Simulation summary

| formula | symmetry | system | theory | distance from the Sn atom to its nearest neighbour, S (charge +4) [Å] | displacement of the Sn atom from the lattice site (charge +4) [Å] | distance from the Sn atom to its nearest neighbour, Pb (charge -2) [Å] | displacement of the Sn atom from the lattice site (charge -2) [Å] |
|---|---|---|---|---|---|---|---|
| galena (PbS) | Fm-3m | Sn on S's site | HSE06 hybrid DFT | 2.56 | 2.13 | 2.95 | 0.00 |